DFT results

Within kinetic Monte Carlo on BEEF-vdW (VASP), the ruthenium (0001) surface with adsorbed O from an O2 exposure of 3 × 10⁻⁶ Torr·s at 300 K is found to have a coverage of adsorbed oxygen of 0.50 ML. Within kinetic Monte Carlo on BEEF-vdW (VASP), the zirconium (0001) surface with adsorbed O from an O2 exposure of 4.33 × 10⁻⁶ Torr·s at 450 K is found to have a coverage of adsorbed oxygen of 0.52 ML.